Simulation summary

SevenNet-0 (machine-learned potential) predicts that orthorhombic Cu$_{4}$GeHgZr$_{4}$ [Cmmm, #65] has an E$_{form}$ of -0.31 eV/atom.
PET-OMat-S (machine-learned potential) predicts that tetragonal Ca$_{3}$Cu$_{2}$FeO$_{6}$ [P4/mmm, #123] has an elastic stiffness constant C$_{44}$ of 31.00 GPa, a ν$_{H}$ of 0.279, a longitudinal acoustic velocity (polycrystalline average) of 6.455 km/s, a transverse acoustic velocity v$_{T}$ in polycrystalline form of 3.573 km/s and an elastic Debye temperature θ$_{D}$ of 514.0 K.
DFT-LDA predicts that 4H-SZn (+3.6% biaxial strain in (0001), no Poisson relaxation) has a calculated bandgap energy of 1.96 eV. Measurements on unstrained SZn (4H, P63mc) find a band gap of 3.85 eV.
MACE-MPA-0 (machine-learned potential) predicts that ErCoAgB2 [I-4m2] has an average volume per atom of 12.5 Å³ per atom.
DFT-LDA gives a nanosheet of MgP$_{2}$S$_{6}$Sn an average electron effective mass of 0.72 m_e.
MEAM (force field) gives hexagonal Co$_{5}$Pd$_{3}$ [P$\bar{6}$m2, #187] a G$_{VRH}$ of 74.81 GPa, a modulus of elasticity (Hill average) of 200.4 GPa, an elastic stiffness constant C$_{11}$ of 325.9 GPa, an elastic stiffness constant C$_{12}$ of 165.2 GPa, an elastic stiffness constant C$_{13}$ of 138.9 GPa and an elastic stiffness constant C$_{33}$ of 332.3 GPa.
GGA-PBEsol predicts that trigonal Hf$_{2}$NbO$_{6}$ [P$\bar{3}$m1, #164] (uniaxial [1$\bar{1}$00] strain of -1.5%) has an average volume per atom of 10.4 Å³ per atom.
GGA-PBEsol gives tetragonal Bi$_{2}$Ga$_{4}$PSb [I$\bar{4}$2m, #121] (uniaxial [001] strain of +1.5%) a ⟨ε$_{⊥}$⟩ of -0.473 %.
r²SCAN gives rhombohedral HgPbTe$_{2}$ [R$\bar{3}$m, #166] (2 GPa) a relative volume change of -3.889 %.
PBEsol0 gives hexagonal MoSe$_{2}$Te$_{2}$W [P$\bar{6}$m2, #187] (+2.4% biaxial strain in (0001), no Poisson relaxation) a calculated minimum direct energy gap of 1.695 eV.
GFN1-xTB (tight binding) gives orthorhombic B$_{5}$N$_{2}$P$_{3}$ [Imm2, #44] (under biaxial strain of +2% in the (010) plane) a calculated bandgap energy of 2.03 eV.
GGA-PBE gives monoclinic HfO$_{4}$Si [P2, #3] a calculated bandgap energy of 4.82 eV. Measurements on HfO4Si (amorphous) find a band gap of 6.0 eV.